Zr6ZnGa [P4/mmm] was studied in DFT (r2SCAN), where its second-order elastic constant C11 equals 149 GPa, its second-order elastic constant C12 equals 75.8 GPa, its second-order elastic constant C13 equals 76.1 GPa, its second-order elastic constant C33 equals 147 GPa, its second-order elastic constant C44 equals 66.7 GPa and its second-order elastic constant C66 equals 66.5 GPa.

Within DFT (r2SCAN), Hf₄InC₂As [#187] is found to have a total DOS at the Fermi energy calculated with SOC of 0.37 per eV per atom.

CrZrSbO₆ [#102] was studied in r²SCAN+U shifted to the HSE06 gap, where its direct absorption edge (α = 1 μm⁻¹) equals 4.53 eV, its calculated absorption onset energy minus bandgap equals 0.27 eV, its direct absorption edge (α = 10 μm⁻¹) equals 5.71 eV, its direct contribution to the absorption coefficient at 589 nm equals 0.00 per μm and its ideal PCE at 0.5 μm absorber thickness (direct transitions only) equals 0.0 %.

HoHP4O12 [P21/c] was studied in r²SCAN shifted to the HSE06 gap, where its refractive index n (λ → ∞) equals 1.58, its ε_inf equals 2.50, its refractive index at 589 nm equals 1.59, its Δn (long-wavelength limit) equals 0.012, its birefringence at a wavelength of 589 nm equals 0.013 and its Abbe number (ν_d) equals 82.

TlSe₂Cl₆ [#15] was studied in r²SCAN+rVV10, where its J_s equals 0.043 T and its spin polarisation at the Fermi level equals -96 %.

Within DFT (r2SCAN), NaAg₂Cd₄ [#139] is found to have a 4d-projected local density of states at the Fermi level per eV per silver atom of 0.035 and a 4d-projected local density of states at the Fermi level per eV per cadmium atom of 0.005.

Within r²SCAN+rVV10, Zn₂AlTe₄ [#111] is found to have a Fermi-level density of states of 0.73 per eV per atom.

Ti2MnFePt2Ga2 [P-4m2] was studied in DFT (r2SCAN), where its V/N equals 14.4 Å^3/atom.

Within DFT (r2SCAN), Li₂P₂S₆ [#12] is found to have a valence-band hole effective mass at an angle of 9° to the reciprocal axis c* of 0.70 mₑ, a hole effective mass along the b axis of 1.6 mₑ and a hole effective mass at 9° from the a axis of 2.4 mₑ.

Sc2Pd4Zn3 [C2/m] was studied in DFT (r2SCAN), where its CIE L* equals 78, its color coordinate a* equals 5, its CIE 1976 b* coordinate equals 7 and its C* value in CIELAB color space equals 8.

LiCoGa5 [P4/mmm] was studied in DFT (r2SCAN), where its formation energy equals -0.20 eV per atom.

Within r²SCAN+rVV10, rock-salt TmSb is found to have an intraband plasma frequency of 2.45 eV, a r.m.s. Fermi speed of 7.65 ×10⁵ m/s and a product of resistivity and mean free path of 63.5 ×10⁻¹⁶ Ω m².

ScAsS [Pnma] was studied in DFT (r2SCAN), where its electron effective mass along the c axis equals 0.25 mₑ, its electron mass parallel to the b-axis equals 0.43 mₑ and its electron effective mass m_e* along the a direction equals 0.44 mₑ.

TbDyCu₂O₄ [#164] was studied in DFT (r2SCAN), where its electron band mass equals 0.78 mₑ.

Ag₆InSb [#25] was studied in DFT (r2SCAN), where its bulk elastic modulus equals 88 GPa.

Cs₂Sc₂HfTe₆ [#12] was studied in r²SCAN+rVV10, where its mean Cs Bader volume equals 39.4 Å3, its mean Sc Bader volume equals 11.9 Å3, its mean Hf Bader volume equals 15.0 Å3 and its mean Te Bader volume equals 45.7 Å3.